Calculated properties

When ZrSnS2Se2 (Pm) is calculated with r²SCAN, the density of states within about 0.2 eV of the Fermi level is 0.102 states/eV per atom.
When the (11-20) surface of TaWC (P3m1) (6.1 Å film) is calculated with r²SCAN+rVV10, the density of states within about 0.2 eV of the Fermi level is 0.592 states/eV per atom.
We ran DFT-LDA on a (001) film of CrB (about 7 Å thick, with V for the outermost Cr) and found that its density of states within about 0.2 eV of the Fermi level is 0.831 states/eV per atom.
We ran PW91 on a (111)-oriented L12 lanthanum tristannide surface (Pm3̄m) (8.2 Å film) (remark: doubtful) and found that its density of states within about 0.2 eV of the Fermi level is 0.429 states/eV per atom.
We ran AM05 on a (110) film of NiZn (about 12 Å thick) (remark: doubtful) and found that its density of states within about 0.2 eV of the Fermi level is 0.412 states/eV per atom.
We ran WC on a (110)-oriented PdNi₃ surface (Pmmm) (4.1 Å film) and found that its density of states within about 0.2 eV of the Fermi level is 1.919 states/eV per atom, its spin polarisation near the Fermi level is -79.07 % and its largest spin moment on one atom is 0.779 μB.
We ran LDA+SOC on the (010) surface of Ta2W2Mo (Cm) (4.5 Å film) and found that its density of states within about 0.2 eV of the Fermi level is 1.159 states/eV per atom.
When a (100)-oriented eta2-AlCu surface (18.9 Å film) is calculated with GGA-PBE, the density of states within about 0.2 eV of the Fermi level is 0.258 states/eV per atom.
When a (100)-oriented VIrO₄ surface (Cmmm) (6.3 Å film) is calculated with DFT-LDA, the density of states within about 0.2 eV of the Fermi level is 0.817 states/eV per atom.
We ran RPBE+D3 on a (112̄0)-oriented Li3N-type sodium nitride surface (4.4 Å film) and found that its density of states within about 0.2 eV of the Fermi level is 0.345 states/eV per atom.
When a (110)-oriented L10 FeNi surface (3.5 Å film) is calculated with GGA-PBEsol, the density of states within about 0.2 eV of the Fermi level is 0.987 states/eV per atom, the spin polarisation near the Fermi level is -63.44 % and the largest spin moment on one atom is 2.825 μB.
When a (112̄0)-oriented InBP₂ surface (P3m1) (5.4 Å film) is calculated with GGA-PBEsol, the density of states within about 0.2 eV of the Fermi level is 0.427 states/eV per atom.
When TaSiAs (P4/nmm) is calculated with GGA-PBEsol, the density of states within about 0.2 eV of the Fermi level is 0.246 states/eV per atom.
When the (10-10) surface of hexagonal ReB2 (P63/mmc) (5.0 Å film) is calculated with GGA-PBEsol, the density of states within about 0.2 eV of the Fermi level is 0.357 states/eV per atom.
We ran AM05 on a (0001) thin film of titanium (about 12 Å thick) and found that its density of states within about 0.2 eV of the Fermi level is 0.943 states/eV per atom.
When a (110)-oriented face-centered cubic ruthenium surface (8.0 Å film) is calculated with GGA-PBE, the density of states within about 0.2 eV of the Fermi level is 1.197 states/eV per atom.
We ran GGA-PBEsol on Fe₄Co (C2/c) and found that its density of states within about 0.2 eV of the Fermi level is 1.304 states/eV per atom.
We ran r²SCAN+SOC on a (112̄0)-oriented WRu surface (R3̄m) (5.5 Å film) and found that its density of states within about 0.2 eV of the Fermi level is 1.047 states/eV per atom.
When a (100)-oriented PdNiSi₂ surface (Pmn2₁) (10.1 Å film) is calculated with GGA-PBE, the density of states within about 0.2 eV of the Fermi level is 0.394 states/eV per atom.
When a (101̄0)-oriented hcp silver surface (9.9 Å film) is calculated with SCC-DFTB (tight binding), the density of states within about 0.2 eV of the Fermi level is 0.336 states/eV per atom.
When a (110)-oriented Ti₂PdZn surface (P4mm) (6.8 Å film) is calculated with GGA-PBE, the density of states within about 0.2 eV of the Fermi level is 1.099 states/eV per atom.
We ran vdW-DF-cx on a (100)-oriented Ir₂NiSi₆ surface (I4/mmm) (3.9 Å film) (remark: doubtful) and found that its density of states within about 0.2 eV of the Fermi level is 0.445 states/eV per atom.
When ordered Hf₀.₅Ti₀.₅MoSi₂ (C2/m) is calculated with GGA-PBEsol, the density of states within about 0.2 eV of the Fermi level is 0.296 states/eV per atom.
We ran LDA (VWN) on a (101̄0) thin film of chromium monotelluride (about 10 Å thick, with Se for the outermost Te) and found that its density of states within about 0.2 eV of the Fermi level is 0.693 states/eV per atom, its spin polarisation near the Fermi level is 36.86 % and its largest spin moment on one atom is 3.429 μB.